First-principles data

r²SCAN on HSE06 geometries gives a defect pair of oxygen-site nitrogen and oxygen-site carbon in monoclinic hafnia (charge +2, spin 1/2, on the O site with 3 Hf at a mean 2.08 Å and the O site with 3 Hf at a mean 2.08 Å, about C1 symmetry, nucleus: O with 4 Hf at 2.12 to 2.25 Å, 2.59 Å from the atom with the most spin) (remark: in a test radical the isotropic part was over 25% off the all-electron value) a ¹⁷O A_iso of -14.7 MHz and a ¹⁷O anisotropic HFCC A_aniso (A∥ = A_iso + 2A_aniso) of -3.08 MHz.

PBEsol on HSE06 geometries gives oxygen-site phosphorus in low quartz (silicon dioxide) (charge 0, spin 1/2, about C1 symmetry, nucleus: O with 2 Si at 1.61 Å, 2.97 Å from the atom with the most spin) a ¹⁷O A_iso of -10.2 MHz, a ¹⁷O anisotropic HFCC A_aniso (A∥ = A_iso + 2A_aniso) of -2.52 MHz, a CQ(¹⁷O) of -5.27 MHz and a net unpaired spin inside the atomic Voronoi polyhedron of 0.022 electrons.

r²SCAN on HSE06 geometries predicts that a defect pair of an oxygen self-interstitial and an oxygen self-interstitial in alpha-aluminum oxide in #167 (charge +2, spin 1, about C1 symmetry, nucleus: O with 3 Al at 1.86 to 2.16 Å and 1 O at 2.07 Å, with the most spin) (remark: in a test radical the isotropic part was over 25% off the all-electron value) has a ¹⁷O A_iso of -42.0 MHz and a ¹⁷O anisotropic HFCC A_aniso (A∥ = A_iso + 2A_aniso) of -47.3 MHz.

PBEsol on HSE06 geometries predicts that a defect pair of a gallium vacancy defect and gallium-site silicon in monoclinic gallium(III) oxide (charge -1, spin 1/2, on the Ga site with 4 O at a mean 1.84 Å and the Ga site with 4 O at a mean 1.84 Å, about Cs symmetry, nucleus: O with 3 Ga at 1.84 to 1.95 Å, 2.47 Å from the atom with the most spin) (remark: this charge is never the stable one) has a ¹⁷O A_iso of -2.84 MHz, a ¹⁷O anisotropic HFCC A_aniso (A∥ = A_iso + 2A_aniso) of -10.0 MHz, a CQ(¹⁷O) of 5.44 MHz and a net unpaired spin inside the atomic Voronoi polyhedron of 0.059 electrons.